Experiment gives unstrained SiC (4H, P63mc) a = 3.08 Å (may contain about 1 at% Al, X-ray diffraction). We ran DFT-PBE on SiC (P63mc) (+4.5% biaxial strain in the (0001) plane) and found that its lattice parameter along the a axis is 3.233 Å and its lattice parameter c is 10.05 Å. We ran MACE-MPA-0 (machine-learned potential) on a neutral Mn vacancy (VMn) in Be2MnCo (Fm-3m) (32-atom supercell, elemental reference states) and found that its formation enthalpy is 1.24 eV. We ran PET-OMat-S (machine-learned potential) on Bi replacing Sn (BiSn) in ordered Sn0.125Ge0.625Si0.25 (P3m1) (1/4 substitution) and found that its substitution energy E_sub is 0.82 eV. When a (11-20) slab of TiSiC2 (P3m1) (8.1 Å thin film) is calculated with hybrid DFT (HSE06), the calculated bandgap is 1.83 eV. We ran DFT (r2SCAN) on a (11-20) slab of InBPAs (P3m1) (3.7 Å thin film) and found that its IP is 5.55 eV. We ran WC on ordered Na0.5Li0.5H (P4/mmm) (remark: doubtful: it includes the strain energy of another functional's geometry) and found that its alloy formation enthalpy from the Fm-3m parent compounds LiH and NaH is 65.03 meV per atom. We ran r2SCAN+rVV10 on Hf replacing Zr (HfZr) (next to 3 C and 3 N) in Zr4CN3 (R-3m) (1/16 substitution) and found that its density of electronic states g(E) within roughly 0.4 eV on either side of the Fermi level is 0.261 states/eV per atom. When a neutral La vacancy (VLa) in hexagonal LaCl3 (24 atoms per supercell) is calculated with DFT (r2SCAN), the net spin magnetisation per cell is 3 μ_B and the maximum local spin moment is 0.326 μ_B. We ran DFT-PBE on Na2Li2B2O5 (P1) (remark: doubtful) and found that its hole effective mass (harmonic mean over directions) is 3.578 mₑ. When a sheet of HfSSe (P-3m1) (2 layers) is calculated with DFT (LDA), the electron affinity (EA) is 5.37 eV. We ran DFT-PBEsol on Ni2TiAl (Fm-3m) and found that its density of electronic states g(E) within roughly 0.4 eV on either side of the Fermi level is 0.766 states/eV per atom. In the lab, bulk SnO2 (P42/mnm) shows a band gap of 3.6 eV (bulk). When a (110) slab of rutile SnO2 (13.5 Å thin film) is calculated with HSE06@PBE, the calculated minimum direct band gap is 2.482 eV. When a (010) slab of Fe2Co2PtNi (Amm2) (3.6 Å thin film) is calculated with DFT-PBEsol, the mean NN distance is 2.408 Å, the film thickness (nucleus to nucleus) is 2.253 Å and the shortest interatomic distance is 2.373 Å. We ran DFT-PBEsol on a (010) slab of ordered Sc0.6In0.4N (Immm) (4.6 Å thin film) and found that its electron affinity (EA) is 2.57 eV. We ran DFT-PBEsol on CsCuCl2Br (Cmcm) and found that its lattice parameter along the a axis is 7.228 Å, its unit-cell edge length b is 12.42 Å, its lattice parameter c is 6.004 Å, its ρ is 4.278 g/cm³, its mean NN distance is 2.665 Å and its shortest interatomic distance is 2.382 Å. We ran PET-OMAD-S (machine-learned potential) on Mg8TeS3Se4 (R-3m) and found that its cell volume per atom is 19.9 A^3/atom. When a sheet of Zr2Se3S is calculated with DFT-PBE, the effective mass of electrons is 0.37 mₑ. We ran r2SCAN+D4 on a nanosheet of Bi2Sb4Se3Te6 (C2/m) (1 monolayer) (remark: doubtful: it includes the strain energy of another functional's geometry) and found that its E_form is -0.20 eV/atom. We ran DFT (r2SCAN) on the (0001) surface of geikielite (MgTiO3) (R-3) (18.5 Å film) and found that its mean NN distance is 1.894 Å, its film thickness (nucleus to nucleus) is 16.67 Å and its shortest interatomic distance is 1.839 Å. In experiments on bulk LiInTe2 (chalcopyrite, I-42d), the band gap is 1.46 eV. We ran hybrid DFT (HSE06) on a (110) slab of chalcopyrite LiInTe2 (6.9 Å thin film) and found that its calculated minimum direct band gap is 2.430 eV. When a (0001) slab of A-type La2O3 (18.6 Å thin film) is calculated with r2SCAN+rVV10, the IP is 5.80 eV. We ran DFT (r2SCAN) on CdInGaSe4 (P222) and found that its effective mass of electrons is 0.15 mₑ. We ran revTPSS on the (110) surface of NbFeSb (F-43m) (10.4 Å film) and found that its vacuum work function is 4.08 eV. In the lab, WS2 (R3m) shows a smallest direct gap of 2.06 eV (3R, 77 K, A exciton transition energy, exciton binding not added). We ran HSE06@PBE on 3R-WS2 (R3m) and found that its calculated minimum direct band gap is 2.369 eV.